When wurtzite-stannite copper zinc tin sulphide (temperature: 300, bands: hse06, doping: 19) is calculated with Boltzmann transport at a constant relaxation time (r2SCAN's bands fitted to HSE06's, with spin-orbit coupling), the Seebeck coefficient with 10¹⁹ electrons per cm³ at 300 K from the bands alone is -114 μV/K, the conductivity mass with 10¹⁹ electrons per cm³ at 300 K is 0.22 mₑ, the complexity factor with 10¹⁹ electrons per cm³ at 300 K is 0.8, the peak power factor with electrons at 300 K for 10 fs is 1.7 μW/(cm K²), the peak power factor with electrons at 300 K for 10 fs along the best axis is 1.9 μW/(cm K²) and the ratio of the best axis's peak power factor with electrons at 300 K to the worst axis's at that doping is 1.4.
When the lanthanum indium oxide LaInO in P4/nmm, #129 is calculated with r2SCAN, the net magnetic moment is 0.0 μB per atom.
When NaBa3O2 in P21/m is calculated with r2SCAN, the formation energy is -1.8 eV per atom.
We ran DD-r2SCANH with spin-orbit coupling on diniobium pentoxide in C2, #5 and found that its excess of the least direct gap over the band gap by DD-r2SCANH is 0.61 eV.